pristine TiN(100), Pt atom (bonded to 4 C, and to Ti of the surface) of intact adsorbed Pt(MeCp)Me3, coverage 0.86 per nm²; PBEsol ΔSCF on r2SCAN+rVV10 geometries (remark: not checked against measurements; partly dissociated, with a bond stretched by over 18%; less sure for a transition metal in a compound); core-level Pt 4f7/2 binding-energy shift (relative to Pt bonded to 8 C in gaseous Pt(MeCp)Me3, after adding the adsorbate-free surface's work function): -3.36 eV
gaseous bis(acetylacetonato)platinum (Pt(acac)2), Pt atom (bonded to 4 O), isolated molecule; RPBE ΔSCF on r2SCAN+rVV10 geometries (remark: its lab check passed, but lacked some of these elements; less sure for a transition metal in a compound); core-level Pt 4f7/2 binding-energy shift (relative to Pt bonded to 8 C in gaseous Pt(MeCp)Me3): -0.72 eV
0.25 ML O(hcp)/Ru(0001)-(2×2), Pt atom (in C8H13Pt; bonded to 7 C, and to 2 Ru of the surface) of the adsorbed product of the step Pt(MeCp)Me3 → Pt(MeCp)Me2* + Me*, coverage 0.99 per nm²; RPBE ΔSCF on r2SCAN+rVV10 geometries (remark: not checked against measurements; the product may have lower forms; less sure for a transition metal in a compound); core-level Pt 4f7/2 binding-energy shift (relative to Pt bonded to 8 C in gaseous Pt(MeCp)Me3, after adding the adsorbate-free surface's work function): -1.15 eV
gaseous tetrakis(trifluorophosphine)platinum (Pt(PF3)4), Pt atom (bonded to 4 P), isolated molecule; r2SCAN ΔSCF on r2SCAN+rVV10 geometries (remark: its lab check passed, but lacked some of these elements; less sure for a transition metal in a compound); core-level Pt 4f7/2 binding-energy shift (relative to Pt bonded to 8 C in gaseous Pt(MeCp)Me3): 1.66 eV; initial-state part of the Pt 4f7/2 shift (relative to Pt bonded to 8 C in gaseous Pt(MeCp)Me3): 1.85 eV; final-state (screening) part of the Pt 4f7/2 shift (relative to Pt bonded to 8 C in gaseous Pt(MeCp)Me3): -0.19 eV
clean C54-TiSi₂(001), Pt atom (in C3H9Pt; bonded to 3 C, and to 2 Si and Ti of the surface) of reacted Pt(MeCp)Me3 (split into C3H9Pt (on Si and Ti) and C6H7 (on Ti)), coverage 0.64 per nm²; RPBE ΔSCF on r2SCAN+rVV10 geometries (remark: not checked against measurements; the thin slab distorts; the surface is metastable, as it has a lower form; other products may be lower; less sure for a transition metal in a compound); core-level Pt 4f7/2 binding-energy shift (relative to Pt bonded to 8 C in gaseous Pt(MeCp)Me3, after adding the adsorbate-free surface's work function): -2.19 eV
uncovered (111) face of CoSi₂ with a terminal silicon–cobalt–silicon trilayer, Pt atom (bonded to 8 C) of intact adsorbed Pt(MeCp)Me3, coverage 0.91 per nm²; PBEsol ΔSCF on r2SCAN+rVV10 geometries (remark: not checked against measurements; a charge-transfer final state, so the main line may lie higher; less sure for a transition metal in a compound); core-level Pt 4f7/2 binding-energy shift (relative to Pt bonded to 8 C in gaseous Pt(MeCp)Me3, after adding the adsorbate-free surface's work function): -0.26 eV
pristine RuAl(110), Pt atom (in C8H12Pt; bonded to 3 C, and to Al and 2 Ru of the surface) of reacted Pt(MeCp)Me3 (split into C8H12Pt (on Al and Ru), CH3 (on Al and Ru) and H (on Ru)), coverage 1.00 per nm²; r2SCAN ΔSCF on r2SCAN+rVV10 geometries (remark: not checked against measurements; other products may be lower; less sure for a transition metal in a compound); core-level Pt 4f7/2 binding-energy shift (relative to Pt bonded to 8 C in gaseous Pt(MeCp)Me3, after adding the adsorbate-free surface's work function): -2.05 eV; initial-state part of the Pt 4f7/2 shift (relative to Pt bonded to 8 C in gaseous Pt(MeCp)Me3, after adding the adsorbate-free surface's work function): 0.57 eV; final-state (screening) part of the Pt 4f7/2 shift (relative to Pt bonded to 8 C in gaseous Pt(MeCp)Me3, after adding the adsorbate-free surface's work function): -2.62 eV
clean (111) surface of iridium, Pt atom (bonded to 6 C) of intact adsorbed Pt(MeCp)Me3, coverage 0.98 per nm²; PBEsol ΔSCF on r2SCAN+rVV10 geometries (remark: not checked against measurements; a charge-transfer final state, so the main line may lie higher; less sure for a transition metal in a compound); core-level Pt 4f7/2 binding-energy shift (relative to Pt bonded to 8 C in gaseous Pt(MeCp)Me3, after adding the adsorbate-free surface's work function): -0.11 eV